Calculations on ordered Mg$_{0.75}$Cd$_{0.25}$Se (#215) with r2SCAN+rVV10 yield a modulus of rigidity (G) of 16 GPa and a modulus of elasticity of 44 GPa.
Calculations on La$_{3}$Ti$_{2}$Ge$_{2}$Si$_{2}$N$_{11}$ (#106) with DFT (r2SCAN) yield a modulus of rigidity (G) of 65 GPa and a modulus of elasticity of 164 GPa.
Calculations on BaBi2O4 (C2/m) with r2SCAN+rVV10 yield a modulus of rigidity (G) of 19 GPa and a modulus of elasticity of 46 GPa.
With DFT (r2SCAN), we obtain for BaAg$_{8}$ (#65) a modulus of rigidity (G) of 17 GPa and a modulus of elasticity of 48 GPa.
With DFT (r2SCAN), we obtain for Na2PdH2 (I4/mmm) a modulus of rigidity (G) of 20 GPa and a modulus of elasticity of 49 GPa.
Calculations on TaNiGa (Pnma) with DFT (r2SCAN) yield a modulus of rigidity (G) of 95 GPa and a modulus of elasticity of 247 GPa.
Calculations on LaMn$_{2}$NTe$_{2}$ (#59) with DFT (r2SCAN) yield a modulus of rigidity (G) of 23 GPa and a modulus of elasticity of 60 GPa.
Calculations on NbSbO$_{4}$ (#33) with DFT (r2SCAN) yield a modulus of rigidity (G) of 43 GPa and a modulus of elasticity of 107 GPa.